{"formula": "shorted capacitor of wurtzite Al0.67Sc0.33N (0001) on Pt(111) and under W-ended WN(0001)", "case": "8 cation planes thick, ordered alloy with zigzag chains of the rarer cation, fcc Pt and NiAs-type WN strained to fit the film, abrupt single-domain model", "xc": "TASK on r2SCAN+rVV10 geometries", "remark": "not checked against measurements", "up-minus-down polarization difference in n-type SBH, averaged over both electrodes [eV]": 0.20}
{"formula": "ferroelectric Pca2_1 HfO2(001) film sandwiched between W(110) electrodes under short-circuit conditions", "case": "8 cation planes thick, bcc W strained to fit the film, abrupt single-domain model, polarization counted from cubic fluorite, with 1/2 O added for each outermost cation at its top interface", "xc": "PBEsol on r2SCAN+rVV10 geometries", "remark": "not checked against measurements", "up-minus-down polarization difference in n-type SBH, averaged over both electrodes [eV]": -0.16, "net energy change on reversing the polarization from down to up [J/m^2]": -0.06}
{"formula": "wurtzite-phase Al0.67Sc0.33N(0001) layer between two molybdenum (110) contacts held at the same potential", "case": "8 cation planes thick, ordered alloy with zigzag chains of the rarer cation, bcc Mo strained to fit the film, single domain, with Ti in place of the metal of the electrode's first plane at its top interface", "xc": "r2SCAN+rVV10", "remark": "not checked against measurements; an interface reacted", "up-minus-down polarization difference in n-type SBH, averaged over both electrodes [eV]": -0.02, "top-electrode voltage needed to cancel the built-in energy bias between the two polarities, to first order [V]": -0.45}
{"formula": "ferroelectric orthorhombic (Pca2_1) Hf0.5Zr0.5O2(111) sandwiched between short-circuited Rh(111) electrodes", "case": "6 cation planes thick, ordered alloy, fcc Rh strained to fit the film, abrupt single-domain model, polarization counted from cubic fluorite, with 1/2 O added and 1/2 H added for each outermost cation at its top interface", "xc": "PBEsol on r2SCAN+rVV10 geometries", "remark": "not checked against measurements", "up-minus-down polarization difference in n-type SBH, averaged over both electrodes [eV]": 0.08, "net energy change on reversing the polarization from down to up [J/m^2]": -0.28}
{"formula": "shorted PbZr0.5Ti0.5O3-based FeCAP (P4mm phase, (001) orientation) with Pt(001) electrodes", "case": "16 cation planes thick, ending in (Zr,Ti)O2 below and PbO above, ordered alloy, fcc Pt strained to fit the film, abrupt single-domain model", "xc": "PBEsol on r2SCAN+rVV10 geometries", "remark": "not checked against measurements", "up-minus-down polarization difference in n-type SBH, averaged over both electrodes [eV]": -0.11, "net energy change on reversing the polarization from down to up [J/m^2]": -0.65}
{"formula": "ferroelectric Pca2_1 ZrO2(001) film sandwiched between Mo(110) electrodes under short-circuit conditions", "case": "8 cation planes thick, bcc Mo strained to fit the film, abrupt single-domain model, polarization counted from cubic fluorite, with 1/2 O removed for each outermost cation at its top interface", "xc": "LDA on r2SCAN+rVV10 geometries", "remark": "not checked against measurements", "up-minus-down polarization difference in n-type SBH, averaged over both electrodes [eV]": -0.14, "net energy change on reversing the polarization from down to up [J/m^2]": 0.05}
{"formula": "PbZr0.5Ti0.5O3(001) thin-film capacitor (polar tetragonal P4mm phase) with TiN(001) electrodes at zero bias (short circuit)", "case": "16 cation planes thick, ending in (Zr,Ti)O2 below and PbO above, ordered alloy, rock-salt TiN strained to fit the film, abrupt single-domain model", "xc": "RPBE on r2SCAN+rVV10 geometries", "remark": "not checked against measurements; the electrode is strained by up to 5.5%; sensitive to spin; a band edge may be pinned at the Fermi level; carriers spilled into the film in r2SCAN+rVV10, so barriers and fields reflect a pinned band edge, not the interface; electrons in the film probably pin an interface's barrier", "up-minus-down polarization difference in n-type SBH, averaged over both electrodes [eV]": 0.38}
{"formula": "ferroelectric Pca2_1 Hf0.5Zr0.5O2(001) film sandwiched between W(110) electrodes under short-circuit conditions", "case": "8 cation planes thick, ordered alloy, bcc W strained to fit the film, abrupt single-domain model, polarization counted from cubic fluorite, with Mo in place of the metal of the electrode's first plane at its top interface", "xc": "RPBE on r2SCAN+rVV10 geometries", "remark": "not checked against measurements", "up-minus-down polarization difference in n-type SBH, averaged over both electrodes [eV]": -0.25, "net energy change on reversing the polarization from down to up [J/m^2]": 0.22}
{"formula": "shorted capacitor of wurtzite AlN (0001) on Pt(111) and under Ti-ended TiN(111)", "case": "8 cation planes thick, fcc Pt and rock-salt TiN strained to fit the film, abrupt single-domain model", "xc": "LDA on r2SCAN+rVV10 geometries", "remark": "not checked against measurements; an electrode reconstructed", "up-minus-down polarization difference in n-type SBH, averaged over both electrodes [eV]": 0.14, "net energy change on reversing the polarization from down to up [J/m^2]": 3.26}
{"formula": "shorted capacitor of polar (Pca21) ZrO2 (001) on Ti-ended TiN(111) and under Mo(110)", "case": "8 cation planes thick, rock-salt TiN and bcc Mo strained to fit the film, abrupt single-domain model, polarization counted from cubic fluorite", "xc": "PBEsol on r2SCAN+rVV10 geometries", "remark": "not checked against measurements; a band edge is near the Fermi level in r2SCAN+rVV10, so carriers may spill into the film; electrons in the film probably pin an interface's barrier", "up-minus-down polarization difference in n-type SBH, averaged over both electrodes [eV]": 0.34}
{"formula": "ferroelectric orthorhombic (Pca2_1) Hf0.5Zr0.5O2(111) sandwiched between short-circuited Ir(111) electrodes", "case": "6 cation planes thick, ordered alloy, fcc Ir strained to fit the film, abrupt single-domain model, polarization counted from cubic fluorite, with 1/2 F added for each outermost cation at its top interface", "xc": "TASK on r2SCAN+rVV10 geometries", "remark": "not checked against measurements", "up-minus-down polarization difference in n-type SBH, averaged over both electrodes [eV]": 0.03}
{"formula": "ferroelectric orthorhombic (Pca2_1) Hf0.5Zr0.5O2(111) sandwiched between short-circuited Pt(111) electrodes", "case": "6 cation planes thick, ordered alloy, fcc Pt strained to fit the film, abrupt single-domain model, polarization counted from cubic fluorite, with La in place of all the outermost cations and 1/2 O removed for each outermost cation at its top interface", "xc": "LDA on r2SCAN+rVV10 geometries", "remark": "not checked against measurements; an electrode reconstructed", "up-minus-down polarization difference in n-type SBH, averaged over both electrodes [eV]": -0.13, "net energy change on reversing the polarization from down to up [J/m^2]": 0.03}